Formula & Space group & Case & Method & Remark & Result \\
\hline
gaseous Se(vinyl)Cl & - & name: chloro(vinyl)selenium & binary-encounter-Bethe (BEB) theory on G0W0 levels//ωB97X-D3(BJ) & this method missed its lab check & peak electron-impact total ionization cross section (TICS) 13.0 Å² \\
a-Ga-Zn-O (cation ratio Ga:Zn = 1:5) & - & O atom (bonded to 1 Ga and 2 Zn; 1.61 Å from the defect) at interstitial H (charge +1; as a hydroxyl; nearest metals Ga at 2.4 Å, Zn at 2.4 Å, Zn at 2.5 Å, Ga at 2.6 Å and Zn at 2.7 Å) & LAK on r²SCAN geometries & such values missed their lab check; a learned potential made the glass & ¹⁷O NMR quadrupolar coupling parameter C_Q 3.20 MHz \\
stibnite Sb$_2$S$_3$ & Pnma & As$_{i}$ center & r²SCAN+rVV10 with HSE06 band edges & a lower state may be missing & no-phonon line energy for electron trapping by the defect in charge state 0 1.00 eV; d$_{FC}$ (electron capture, initial charge state 0) 0.67 eV \\
interstitial O$_2$ molecule in a-InGaZnO of composition In:Ga:Zn = 4:1:1 & - & mean over near-void sites & HSE06 + transition-state theory with r²SCAN prefactors & a learned potential made the glass; not checked against measurements; it may sooner change its charge at most sites; a lower hop is often missed; one hop doesn't show how mobile it is & log10 of the lowest-barrier hop rate per second for O$_2$ migration, charge 0, at 100 °C -11.5; log10 of the lowest-barrier hop rate per second for O$_2$ migration, charge 0, at 250 °C -4.8; log10 of the lowest-barrier hop rate per second for O$_2$ migration, charge 0, at 400 °C -1.1 \\
dried amorphous SiO2, with strained, exposed Si and 1.4 free OH per nm² & - & C atom (bonded to 2 H, N and C) of intact adsorbed (3-aminopropyl)triethoxysilane, coverage 0.69 per nm² & PBEsol ΔSCF on r²SCAN+rVV10 geometries & its lab check passed, but had no case like this; one small patch, and a learned potential made the glass; the surface is metastable, as it has a lower form & BE(C 1s) relative to E$_{vac}$ of the surface prior to adsorption (single-line experimental calibration) 292.32 eV \\
hydroxylated monoclinic HfO2(-111), with 2.3 terminal OH and 2.3 bridging OH per nm² & - & surface O atom (bonded to 3 Hf, and to Ta of the adsorbate; 1.3 Å below the adsorbate-free surface's top heavy atom) beside the adsorbed product of the step O-Ta(NtBu)(NEt2)2* + H2O → O-Ta(NtBu)(NEt2)(OH)* + HNEt2 (earlier: Ta(NtBu)(NEt2)3 binds at O-H and loses NEt2 as HNEt2), coverage 0.76 per nm² & r²SCAN ΔSCF on r²SCAN+rVV10 geometries & its lab check passed, but had no case like this; the product may have lower forms & BE(O 1s) relative to E$_{vac}$ of the surface prior to adsorption (single-line experimental calibration) 535.48 eV; ΔBE(O 1s) vs. the substrate peak 0.27 eV; initial-state contribution to the O 1s core-level shift relative to the substrate peak 0.27 eV; final-state term of ΔE$_B$(O 1s) relative to the substrate peak 0.00 eV \\
O vacancy near the amorphous ZrO$_2$/amorphous Al$_2$O$_3$ interface & - & z = 2.0 Å into a-ZrO$_2$ (z = 0 at interface 1), bonding neighbors: 3 Zr & HSE06 & one site in one model; the glass itself may hold the carrier; not converged with the cell's size; this method missed its lab check; includes rebonding & mass-weighted structural difference between the equilibrium geometries in charge states 0 and -1 7.2 amu^½ Å \\
fragmentation of surface-bound SiFCH$_3$ into CH$_3$ and SiF adsorbates on ZrSi$_2$(021) (Si as the terminating layer, unit cell edges c < a < b) & - & - & harmonic transition-state theory on rev-vdW-DF2 & this method missed its lab check on barriers & log10 k$_{fwd}$ (s⁻¹) at 200 °C -1.7; log10 k$_{fwd}$ (s⁻¹) at 300 °C 0.7; log10 k$_{fwd}$ (s⁻¹) at 400 °C 2.4; log10 of the site-normalized backward rate constant in s⁻¹ at unit coverages, 300 °C -3.8 \\
bare Al(111) substrate & - & ordered monolayer of the thiol C12H26S (R-SH → RS* + ½ H2, R = dodecyl), Γ = 4.84 molecules nm⁻², 1/cell & optB88-vdW on rev-vdW-DF2 geometries & this kind of calculation missed its lab check; such changes were mostly too negative; noisy by about 0.05 eV; a thicker slab binds a little more weakly & work function shift ΔΦ on coating -0.79 eV \\
Si$_2$CN$_4$ & Aea2 & Bi$_{Si}$ center & DD-RSH-CAM & a further charge may be stable; the carriers may be the host's own; a charge may not be stable; this method missed its lab check & highest thermodynamically stable charge state 1 e; lowest stable charge state -3 e \\
clean (10-10)-oriented GaN surface & - & O atom (bonded to O, and to Ga of the surface) of intact adsorbed O2, at a coverage of 1.01/nm² & PBEsol ΔSCF on r²SCAN+rVV10 geometries & its lab check passed, but had no case like this; less sure, as electrons probably drifted into a level that the hole pulls down & BE(O 1s) relative to E$_{vac}$ of the surface prior to adsorption (single-line experimental calibration) 536.06 eV \\
thermal ALD of Mo on Mo(111) from MoO2(acac)2, then CH3OH & - & doses: 10 Pa for 2 s then 100 Pa for 10 s, with 5 s purges, acac: acetylacetonate & a mean-field microkinetic model on r²SCAN+rVV10//rev-vdW-DF2 (worse than guessing on published processes) & this model missed its lab check; the precursor already loosens a ligand as it lands; the model has no sink for the precursor's carbon, so any that stays limits growth; self-limited growth, with solid MoC favoured; not yet steady & net Mo deposition per ALD cycle at 200 °C 0.17 atoms/nm² \\